DFT results

Sc2SrF8 [No. 12], scandium vacancy (V_Sc) | DFT-HSE06 | double acceptor level (2-/-) above Ev: 1.93 eV | double acceptor level (2-/-) below Ec: 6.18 eV | triple acceptor level (3-/2-) above Ev: 2.13 eV | triple acceptor level (3-/2-) below Ec: 5.98 eV
In5AgSe8 [No. 111], selenium antisite on the indium site (Se_In), 4m position, fractional coordinates 0, 0.5, 0.25, growth conditions minimizing the defect's E_f | r2SCAN+rVV10 with HSE06 band edges | midgap formation energy: 1.35 eV
KSb [No. 14], hydrogen in an interstitial position (H_i), in the growth limit that most favours this defect | r2SCAN+rVV10 with HSE06 band edges | defect formation energy at the valence band maximum (q = +1): 0.87 eV | defect formation energy at the valence band maximum (q = 0): 1.73 eV | defect formation energy at the valence band maximum (q = -1): 2.31 eV
Mg4MnTe4Se [I-4], (110) surface, ending in half a plane of Mn over Te, from the bulk band edges | DFT-HSE06 | ionization energy: 7.23 eV